InVS2Se2 (space group Cm), uniaxial [001] strain of +0.75% by PBE+D3(BJ) -> density of states N(E) averaged over approximately E_F ± 0.2 eV 0.264 states/eV per atom, spin polarization near the Fermi level 81.69 %, maximum spin magnetic moment on a single atom 1.724 μ_B, strain energy per atom 0.212 meV per atom, axial stress under uniaxial loading (tensile positive) 0.543 GPa
Ti3IrSi4 (space group Pm), -1% uniaxial strain along [001] by r2SCAN -> density of states N(E) averaged over approximately E_F ± 0.2 eV 0.476 states/eV per atom
beta-NiAl, -1.5% (111) biaxial strain by LDA -> density of states N(E) averaged over approximately E_F ± 0.2 eV 0.388 states/eV per atom, average Fermi velocity 7.295 10⁵ m/s, strain energy per atom 6.874 meV per atom, mean in-plane stress σ_∥ (positive = tensile) -6.731 GPa
Hf3Zr2C4N (space group Cm), -1% biaxial strain in the (100) plane by PBEsol -> density of states N(E) averaged over approximately E_F ± 0.2 eV 0.165 states/eV per atom, strain energy per atom 4.522 meV per atom, mean in-plane stress σ_∥ (positive = tensile) -5.895 GPa
W by r2SCAN -> density of states N(E) averaged over approximately E_F ± 0.2 eV 0.392 states/eV per atom, average Fermi velocity 8.480 10⁵ m/s
In2Te3 (space group R-3m), at 4.5 gigapascals by PBE+D3(BJ) -> density of states N(E) averaged over approximately E_F ± 0.2 eV 0.268 states/eV per atom, Hill-averaged shear modulus G_H 21.82 GPa, isotropic Young's modulus in the Voigt–Reuss–Hill (VRH) scheme 59.09 GPa, second-order elastic constant C11 102.8 GPa, second-order elastic constant C12 47.55 GPa, second-order elastic constant C13 53.92 GPa
Hg2AsF (space group P-6m2), -0.75% (0001) biaxial strain by LAK -> density of states N(E) averaged over approximately E_F ± 0.2 eV 0.249 states/eV per atom, average Fermi velocity 6.444 10⁵ m/s
AlBC (space group P-6m2) by LDA -> density of states N(E) averaged over approximately E_F ± 0.2 eV 0.186 states/eV per atom, average Fermi velocity 10.00 10⁵ m/s
InAu2Sn (space group F-43m), constrained to the AgAu2Sn lattice by RPBE -> density of states N(E) averaged over approximately E_F ± 0.2 eV 0.457 states/eV per atom, average Fermi velocity 11.22 10⁵ m/s
CsCl-type SiRu (space group Pm-3m), on the lattice of AlRu by LDA (VWN) (remark: doubtful) -> density of states N(E) averaged over approximately E_F ± 0.2 eV 0.126 states/eV per atom
MgGeN2 (space group P-6m2) by LDA -> density of states N(E) averaged over approximately E_F ± 0.2 eV 0.709 states/eV per atom
SnZnTe2 (space group R-3m), at 2 gigapascals by PW91 -> density of states N(E) averaged over approximately E_F ± 0.2 eV 0.321 states/eV per atom, average Fermi velocity 8.216 10⁵ m/s
TiWO5 (space group Amm2), +1.2% biaxial strain in the (010) plane by PBEsol+U -> density of states N(E) averaged over approximately E_F ± 0.2 eV 0.088 states/eV per atom, strain energy per atom 5.393 meV per atom, mean in-plane stress σ_∥ (positive = tensile) 5.399 GPa
TaWAs2 (space group Pmm2) by LDA+SOC -> density of states N(E) averaged over approximately E_F ± 0.2 eV 0.423 states/eV per atom, average Fermi velocity 3.973 10⁵ m/s
TaMnGa2 (space group Cmmm) by PBE -> density of states N(E) averaged over approximately E_F ± 0.2 eV 0.553 states/eV per atom, spin polarization near the Fermi level 8.47 %, maximum spin magnetic moment on a single atom 2.584 μ_B
ordered PtGe0.25Si0.75 (space group R3), constrained to the Co4GeSi3 lattice by PBEsol -> density of states N(E) averaged over approximately E_F ± 0.2 eV 0.246 states/eV per atom